First-principles data

* O vacancy with added H and F near the interface of monoclinic HfO2(001) on amorphous SiO2, 0.7 Å from interface 1 in m-HfO2: DFT (r2SCAN) (remark: one site in one model; not checked against measurements) passivation reaction energy (negative if exothermic) exchanging atoms with H2 molecules and F2 molecules (Fermi level at mid-gap of monoclinic HfO2) -5.21 eV, passivation reaction energy (negative if exothermic) from HF (Fermi level at mid-gap of monoclinic HfO2) -2.39 eV
* O vacancy with added H and F near the interface of amorphous SiO2 on amorphous InGaZnO4, a-InGaZnO4 side of interface 1, d = 2.2 Å: hybrid DFT (HSE06) (remark: one site in one model; a lower structure may be missing; not checked against measurements) E_pass (H2 and F2 molecular references, < 0 if exothermic) at E_F = E_midgap of amorphous InGaZnO4 -5.03 eV, passivation energy using HF as source, negative when exothermic, with E_F at mid-gap of amorphous InGaZnO4 -2.13 eV